transition-state theory on r²SCAN+rVV10 gives the reaction Ge-Se + CH3OH → Ge-OCH3 + H-Se of one molecule with one Ge-Se bond in GeSe (amorphous) (at one 2.41 Å bond picked for a low transition state and for a low product, with the attacked Ge bonded to 1 Se and 3 Ge, and the leaving Se to 2 Ge at an angle of 113° to the bond) (remark: not checked against measurements; a learned potential made the glass; may be several orders of magnitude too high; the attacked bond doesn't fully break; no tunnelling or back reaction) a log10 rate coefficient (s⁻¹, molecule already at the bond, 25 °C) of -12.6 and a log10 of the reaction rate per bond in s⁻¹ at 25 °C, in equilibrium with the gas at 1 bar of -12.6.
rev-vdW-DF2 + harmonic transition-state theory predicts that outward H diffusion at the Si-terminated h-MoSi2(10-11) surface (1.4 H/nm², subsurface (≤ 2.15 Å deep) → surface, most stable site of each, w/o tunneling) (remark: not checked against measurements; almost no barrier, so only a formal rate) has a log₁₀ rate constant (s⁻¹) at 200 °C of 13.0, a log₁₀ rate constant (s⁻¹) at 300 °C of 13.1 and a log₁₀ rate constant (s⁻¹) at 400 °C of 13.1.
rev-vdW-DF2 + harmonic transition-state theory gives outward H diffusion at stepped Rh(211) (most weakly held atom of an adsorbed H layer, 9.9 atoms per nm² (7 per cell), remainder left on the surface, deeper minimum (2.15–4.3 Å) to shallower minimum (≤ 2.15 Å), both lowest-energy sites, tunneling ignored) (remark: not checked against measurements) a log₁₀ rate constant (s⁻¹) at 200 °C of 8.0, a log₁₀ rate constant (s⁻¹) at 300 °C of 8.9 and a log₁₀ rate constant (s⁻¹) at 400 °C of 9.4.
transition-state theory on r²SCAN+rVV10 gives the reaction Zn-O + H2 → Zn-H + H-O of one molecule with one Zn-O bond in ZnSnO3 (amorphous) (one reaction site chosen for a low transition state: 2.07 Å bond, attacked Zn 4-fold coordinated by O, leaving O linked to 3 Zn and 1 Sn, making angles of 97°, 111° and 125° with the bond) (remark: not checked against measurements; a learned potential made the glass; other bonds change too; may be several orders of magnitude too high; the search is unsure in glasses with a metal; reducing the cations instead may be far more favourable; no tunnelling or back reaction) a log10 rate coefficient (s⁻¹, molecule already at the bond, 25 °C) of 7.5.
transition-state theory on r²SCAN+rVV10 gives the reaction Sn-O + NH3 → Sn-NH2 + H-O of one molecule with one Sn-O bond in SnO2 (amorphous) (for one 2.04 Å Sn–O bond selected for low product energy, attacked Sn coordinated by 6 O, leaving O by 2 Sn, Sn–O–Sn angle 141°) (remark: not checked against measurements; a learned potential made the glass; other bonds change too; may be several orders of magnitude too high; the search is unsure in glasses with a metal; rough, as the saddle's unstable mode wasn't resolved; no tunnelling or back reaction) a log10 rate coefficient (s⁻¹, molecule already at the bond, 25 °C) of 11.0 and a log10 of the reaction rate per bond in s⁻¹ at 25 °C, in equilibrium with the gas at 1 bar of -2.6.
r²SCAN+rVV10 + harmonic transition-state theory on rescaled rev-vdW-DF2 geometries and vibrations predicts that inward diffusion of O at the Al-terminated γ-TiAl(110) surface (indices of the four-atom cell, the most weakly bound atom of an adsorbed layer of 10.2 O atoms/nm² (7 per cell), with the others left on the surface, from its most stable site up to 2.15 Å deep to that 2.15 to 5 Å deep) (remark: not checked against measurements; the slab may have a lower magnetic state; metastable, as a structure with another adatom moved lies lower) has a log₁₀ rate constant (s⁻¹) at 200 °C of -2.1, a log₁₀ rate constant (s⁻¹) at 300 °C of 0.5 and a log₁₀ rate constant (s⁻¹) at 400 °C of 2.3.
BEEF-vdW + harmonic transition-state theory on rescaled rev-vdW-DF2 geometries and vibrations predicts that F outdiffusion at θ-CuAl2(001) (Al termination) (F_sub → F_ads between lowest-energy sites, starting depth ≤ 2.15 Å, weakest-bound of 4 adatoms per cell (5.5 nm⁻²), the rest coadsorbed) (remark: not checked against measurements; the saddle leads to a state with another adatom moved) has a log₁₀ rate constant (s⁻¹) at 200 °C of 8.2, a log₁₀ rate constant (s⁻¹) at 300 °C of 9.0 and a log₁₀ rate constant (s⁻¹) at 400 °C of 9.6.
rev-vdW-DF2 + harmonic transition-state theory predicts that outward diffusion of S at the Si/Ti-terminated Ti5Si3(0001) surface (2.1 S atoms/nm², from its most stable site 2.15 to 4.3 Å deep to that up to 2.15 Å deep) (remark: not checked against measurements) has a log₁₀ rate constant (s⁻¹) at 200 °C of -26.8, a log₁₀ rate constant (s⁻¹) at 300 °C of -19.9 and a log₁₀ rate constant (s⁻¹) at 400 °C of -15.0.
RPBE + harmonic transition-state theory on rescaled rev-vdW-DF2 geometries and vibrations predicts that outward diffusion of S at the Ta(110) surface (1.6 S atoms/nm², from its most stable site 2.15 to 4.3 Å deep to that up to 2.15 Å deep) (remark: not checked against measurements; the saddle leads to a state with a displaced host atom) has a log₁₀ rate constant (s⁻¹) at 200 °C of -3.5, a log₁₀ rate constant (s⁻¹) at 300 °C of -0.6 and a log₁₀ rate constant (s⁻¹) at 400 °C of 1.4.
RPBE + harmonic transition-state theory on rescaled rev-vdW-DF2 geometries and vibrations gives outdiffusion of atomic nitrogen at the aluminum/iridium-terminated IrAl(110) surface (N_sub → N_ads between lowest-energy sites, starting depth ≤ 2.15 Å, weakest-bound of 3 adatoms per cell (5.9 nm⁻²), the rest coadsorbed) (remark: not checked against measurements; the layer reconstructs the surface, and other reconstructions may be lower; a lower route may have been missed; the saddle leads to a state with another adatom moved) a log₁₀ rate constant (s⁻¹) at 200 °C of 6.7, a log₁₀ rate constant (s⁻¹) at 300 °C of 7.8 and a log₁₀ rate constant (s⁻¹) at 400 °C of 8.5.
r²SCAN+rVV10 + harmonic transition-state theory on rescaled rev-vdW-DF2 geometries and vibrations predicts that migration of the B atom deeper into NiSi2 at its Si-terminated (111) surface (2.0 B atoms/nm², from the lowest-energy site within 2.58 Å below the surface to the lowest-energy site at a depth of 2.58–5.16 Å) (remark: not checked against measurements; a host atom moved far off its site; metastable, as a structure with a displaced host atom lies lower; a lower minimum on the outer side makes the barrier from there higher; the saddle leads to a state with a displaced host atom) has a log₁₀ rate constant (s⁻¹) at 200 °C of 1.8, a log₁₀ rate constant (s⁻¹) at 300 °C of 3.7 and a log₁₀ rate constant (s⁻¹) at 400 °C of 5.1.
transition-state theory on r²SCAN+rVV10 gives the reaction Si-O + H2S → Si-SH + H-O of one molecule with one Si-O bond in 7 at.% F-doped silica glass (SiOF) modeled as Si36F8O68 (for a single 1.62 Å bond selected for its low transition-state energy, attacked Si coordinated by 1 F and 3 O, leaving O by 2 Si, Si–O–Si angle 122°) (remark: not checked against measurements; the glass is a bond-switching model; may be several orders of magnitude too high; no tunnelling or back reaction) a log10 rate coefficient (s⁻¹, molecule already at the bond, 25 °C) of -10.0 and a log10 of the reaction rate per bond in s⁻¹ at 25 °C, in equilibrium with the gas at 1 bar of -17.7.
transition-state theory on r²SCAN+rVV10 predicts that the reaction La-O + NH3 → La-NH2 + H-O of one molecule with one La-O bond in La2Si2O7 (amorphous) (one 2.16 Å bond screened for low saddle-point and product energies, nearest neighbours 6 O for the attacked La and 3 La for the leaving O, whose remaining bonds lie 127° and 138° from this one) (remark: not checked against measurements; a learned potential made the glass; the search is unsure in glasses with a metal; rough, as the saddle's unstable mode wasn't resolved; the attacked bond doesn't fully break; no tunnelling or back reaction) has a log10 rate coefficient (s⁻¹, molecule already at the bond, 400 °C) of 5.7, a log10 of the reaction rate per bond in s⁻¹ at 400 °C, in equilibrium with the gas at 1 bar of 5.5, a log10 rate coefficient (s⁻¹, molecule already at the bond, 900 °C) of 8.8 and a log10 of the reaction rate per bond in s⁻¹ at 900 °C, in equilibrium with the gas at 1 bar of 5.7.
transition-state theory on r²SCAN+rVV10 gives the reaction Si-O + CH3OH → Si-OCH3 + H-O of one molecule with one Si-O bond in amorphous SiO2 network averaging 1/6 OH group per Si atom (model stoichiometry Si36O75H6) (one site chosen for a low-lying TS, d(Si–O) = 1.63 Å, ∠Si–O–Si = 136°, 4 O on the attacked Si, 2 Si on the leaving O) (remark: not checked against measurements; the glass is a bond-switching model; other bonds change too; may be several orders of magnitude too high; no tunnelling or back reaction) a log10 rate coefficient (s⁻¹, molecule already at the bond, 25 °C) of 3.8 and a log10 of the reaction rate per bond in s⁻¹ at 25 °C, in equilibrium with the gas at 1 bar of -2.0.
BEEF-vdW + harmonic transition-state theory on rescaled rev-vdW-DF2 geometries and vibrations gives outward F diffusion at stepped Mo(321) (6 F adatoms per cell (10.8 per nm²), the least tightly bound one going from its lowest-energy absorbed state 2.15–4.3 Å deep to the lowest-energy one up to 2.15 Å deep, the rest staying on the surface) (remark: not checked against measurements) a log₁₀ rate constant (s⁻¹) at 200 °C of 10.3, a log₁₀ rate constant (s⁻¹) at 300 °C of 10.8 and a log₁₀ rate constant (s⁻¹) at 400 °C of 11.1.
BEEF-vdW + harmonic transition-state theory on rescaled rev-vdW-DF2 geometries and vibrations gives outward diffusion of N at the Al-terminated RuAl(100) surface (the most weakly bound atom of an adsorbed layer of 5.6 N atoms/nm² (4 per cell), with the others left on the surface, from its most stable site 2.15 to 4.3 Å deep to that up to 2.15 Å deep) (remark: not checked against measurements) a log₁₀ rate constant (s⁻¹) at 200 °C of -5.2, a log₁₀ rate constant (s⁻¹) at 300 °C of -2.0 and a log₁₀ rate constant (s⁻¹) at 400 °C of 0.2.
RPBE + harmonic transition-state theory on rescaled rev-vdW-DF2 geometries and vibrations predicts that oxygen outdiffusion at the ruthenium (10-10) surface (10 O adatoms per cell (14.4 per nm²), the least tightly bound one going from its lowest-energy absorbed state 2.15–4.3 Å deep to the lowest-energy one up to 2.15 Å deep, the rest staying on the surface) (remark: not checked against measurements) has a log₁₀ rate constant (s⁻¹) at 200 °C of -0.3, a log₁₀ rate constant (s⁻¹) at 300 °C of 2.1 and a log₁₀ rate constant (s⁻¹) at 400 °C of 3.7.
BEEF-vdW + harmonic transition-state theory on rescaled rev-vdW-DF2 geometries and vibrations predicts that O diffusion into the W(110) surface (5.3 O/nm² (3/cell), weakest-bound adatom, surface → subsurface (≤ 2.15 Å deep), most stable site of each, rest on the surface) (remark: not checked against measurements; the saddle leads to a state with another adatom moved) has a log₁₀ rate constant (s⁻¹) at 200 °C of -32.6, a log₁₀ rate constant (s⁻¹) at 300 °C of -24.7 and a log₁₀ rate constant (s⁻¹) at 400 °C of -19.1.
BEEF-vdW + harmonic transition-state theory on rescaled rev-vdW-DF2 geometries and vibrations predicts that oxygen outdiffusion at the platinum (111) surface (O_sub → O_ads between lowest-energy sites, starting depth ≤ 2.15 Å, weakest-bound of 5 adatoms per cell (10.6 nm⁻²), the rest coadsorbed) (remark: not checked against measurements; the layer reconstructs the surface, and other reconstructions may be lower) has a log₁₀ rate constant (s⁻¹) at 200 °C of 4.0, a log₁₀ rate constant (s⁻¹) at 300 °C of 5.6 and a log₁₀ rate constant (s⁻¹) at 400 °C of 6.8.
rev-vdW-DF2 + harmonic transition-state theory gives outdiffusion of atomic boron at the aluminum/cobalt-terminated CoAl(110) surface (1.5 B atoms/nm², from the most stable subsurface site within 2.15 Å of the surface to the most stable surface site) (remark: not checked against measurements; run without spin, though it may be magnetic; a host atom moved far off its site) a log₁₀ rate constant (s⁻¹) at 200 °C of 1.4, a log₁₀ rate constant (s⁻¹) at 300 °C of 3.3 and a log₁₀ rate constant (s⁻¹) at 400 °C of 4.7.
r²SCAN+rVV10 + harmonic transition-state theory on rescaled rev-vdW-DF2 geometries and vibrations gives outward diffusion of P at the Si-terminated NbSi2(10-12) surface (1.0 P atoms/nm², from its most stable site up to 2.15 Å deep to that on the surface) (remark: not checked against measurements; a host atom moved far off its site; metastable, as a structure with a displaced host atom lies over 1 eV lower; the saddle leads to a state with a displaced host atom; almost no barrier, so only a formal rate) a log₁₀ rate constant (s⁻¹) at 200 °C of 12.8, a log₁₀ rate constant (s⁻¹) at 300 °C of 12.8 and a log₁₀ rate constant (s⁻¹) at 400 °C of 12.8.
transition-state theory on r²SCAN+rVV10 gives the reaction As-As + HCl → As-Cl + H-As of one molecule with one As-As bond in As2Se3 (amorphous) (d(As–As) = 2.55 Å, site selected for a low-lying TS, attacked As (2 Se + 1 As), leaving As (1 Se + 2 As, at 85° and 101° to the bond)) (remark: not checked against measurements; a learned potential made the glass; may be several orders of magnitude too high; the highest of 2 saddles; a higher saddle may lie on the way; no tunnelling or back reaction) a log10 rate coefficient (s⁻¹, molecule already at the bond, 25 °C) of -4.4 and a log10 of the reaction rate per bond in s⁻¹ at 25 °C, in equilibrium with the gas at 1 bar of -4.6.
RPBE + harmonic transition-state theory on rescaled rev-vdW-DF2 geometries and vibrations predicts that inward diffusion of H at the Pd(111) surface (the most weakly bound atom of an adsorbed layer of 15.1 H atoms/nm² (9 per cell), with the others left on the surface, from its most stable site on the surface to that up to 2.15 Å deep, no tunneling) (remark: not checked against measurements) has a log₁₀ rate constant (s⁻¹) at 200 °C of 8.8, a log₁₀ rate constant (s⁻¹) at 300 °C of 9.5 and a log₁₀ rate constant (s⁻¹) at 400 °C of 10.1.
r²SCAN+rVV10 + harmonic transition-state theory on rescaled rev-vdW-DF2 geometries and vibrations predicts that migration of the F atom deeper into NiAl at its Al-terminated (100) surface (4.5 F/nm² (3/cell), weakest-bound adatom, surface → subsurface (≤ 2.15 Å deep), most stable site of each, rest on the surface) (remark: not checked against measurements; metastable, as a structure with another adatom moved lies lower; the saddle leads to a state with another adatom moved) has a log₁₀ rate constant (s⁻¹) at 200 °C of -38.0, a log₁₀ rate constant (s⁻¹) at 300 °C of -29.1 and a log₁₀ rate constant (s⁻¹) at 400 °C of -22.9.
BEEF-vdW + harmonic transition-state theory on rescaled rev-vdW-DF2 geometries and vibrations gives F out-diffusion at Si-terminated PtSi(011) (cell axes with b < a < c, weakest-bound atom of 5.1 F/nm² adsorbed (4 per cell), the other adatoms kept on the surface, from the most stable site 2.37–4.73 Å below the surface to the most stable site within the top 2.37 Å) (remark: not checked against measurements) a log₁₀ rate constant (s⁻¹) at 200 °C of -1.2, a log₁₀ rate constant (s⁻¹) at 300 °C of 1.2 and a log₁₀ rate constant (s⁻¹) at 400 °C of 3.0.
transition-state theory on r²SCAN+rVV10 gives the reaction Si-O + HCl → Si-Cl + H-O of one molecule with one Si-O bond in borophosphosilicate glass with three B and two P to 14 Si (modelled as Si28B6P4O75) (at one 1.61 Å bond picked as typical, with the attacked Si bonded to 4 O, and the leaving O to 2 Si at an angle of 150° to the bond) (remark: not checked against measurements; the glass is a bond-switching model; may be several orders of magnitude too high; no tunnelling or back reaction) a log10 rate coefficient (s⁻¹, molecule already at the bond, 25 °C) of -22.1 and a log10 of the reaction rate per bond in s⁻¹ at 25 °C, in equilibrium with the gas at 1 bar of -23.1.
transition-state theory on r²SCAN+rVV10 gives the reaction Si-C + CH3OH → Si-OCH3 + H-C of one molecule with one Si-C bond in SiBCN glass (H atomic fraction 8%, model stoichiometry Si28B24N54C8H10) (one bond picked for low TS energy, r = 1.82 Å, attacked Si coordination: 3 N + 1 C, leaving C coordination: 1 B + 2 Si (106°, 133° to the bond)) (remark: not checked against measurements; the glass is a bond-switching model; other bonds change too; this glass's gap and easiest reactions may be those of defects; may be several orders of magnitude too high; the attacked bond doesn't fully break; no tunnelling or back reaction) a log10 rate coefficient (s⁻¹, molecule already at the bond, 25 °C) of 2.1.
r²SCAN+rVV10 + harmonic transition-state theory on rescaled rev-vdW-DF2 geometries and vibrations predicts that O in-diffusion at the Ni-terminated δ-Ni2Si(100) surface (b shortest, c longest axis, 1.9 O atoms/nm², from the most stable site on top to the most stable one up to 2.15 Å below the surface) (remark: not checked against measurements) has a log₁₀ rate constant (s⁻¹) at 200 °C of -16.0, a log₁₀ rate constant (s⁻¹) at 300 °C of -10.9 and a log₁₀ rate constant (s⁻¹) at 400 °C of -7.4.
rev-vdW-DF2 + harmonic transition-state theory predicts that F migration (inward) at tetragonal WSi2(112) (Si termination) (4.8 F/nm² (4/cell), weakest-bound adatom, surface → subsurface (≤ 2.15 Å deep), most stable site of each, rest on the surface) (remark: not checked against measurements; the saddle leads to a state with another adatom moved) has a log₁₀ rate constant (s⁻¹) at 200 °C of -40.4, a log₁₀ rate constant (s⁻¹) at 300 °C of -31.3 and a log₁₀ rate constant (s⁻¹) at 400 °C of -24.9.
transition-state theory on r²SCAN+rVV10 predicts that the reaction Si-C + HBr → Si-Br + H-C of one molecule with one Si-C bond in SiOCN glass (H atomic fraction 11%, model stoichiometry Si40O40N18C10H14) (local environment of one typical 1.88 Å bond: 2 O, 1 N and 1 C around the attacked Si, 2 H and 2 Si around the departing C, with angles of 106°, 106° and 129° to the bond at the latter) (remark: not checked against measurements; the glass is a bond-switching model; may be several orders of magnitude too high; rough, as the saddle's unstable mode wasn't resolved; no tunnelling or back reaction) has a log10 rate coefficient (s⁻¹, molecule already at the bond, 25 °C) of -24.3 and a log10 of the reaction rate per bond in s⁻¹ at 25 °C, in equilibrium with the gas at 1 bar of -24.3.
transition-state theory on r²SCAN+rVV10 predicts that the reaction In-O + NH3 → In-NH2 + H-O of one molecule with one In-O bond in InGaZnO4 (amorphous) (single representative site, r(In–O) = 2.19 Å, 6 O on the attacked In, 4 In on the leaving O, angles to the bond 108°/112°/139°) (remark: not checked against measurements; a learned potential made the glass; the search is unsure in glasses with a metal; the attacked bond doesn't fully break; no tunnelling or back reaction) has a log10 rate coefficient (s⁻¹, molecule already at the bond, 400 °C) of 5.4, a log10 of the reaction rate per bond in s⁻¹ at 400 °C, in equilibrium with the gas at 1 bar of -12.4, a log10 rate coefficient (s⁻¹, molecule already at the bond, 900 °C) of 8.7 and a log10 of the reaction rate per bond in s⁻¹ at 900 °C, in equilibrium with the gas at 1 bar of -5.1.
RPBE + harmonic transition-state theory on rescaled rev-vdW-DF2 geometries and vibrations gives H diffusion into the Cu(100) surface (15.4 H atoms per nm² adsorbed (9 per cell), weakest-bound atom only, from its best site no deeper than 2.15 Å to the best site in the 2.15–4.3 Å depth range, remaining H left on the surface, over-the-barrier only) (remark: not checked against measurements; a host atom moved far off its site; metastable, as a structure with another adatom moved lies lower; the saddle leads to a state with another adatom moved) a log₁₀ rate constant (s⁻¹) at 200 °C of 5.0, a log₁₀ rate constant (s⁻¹) at 300 °C of 6.4 and a log₁₀ rate constant (s⁻¹) at 400 °C of 7.3.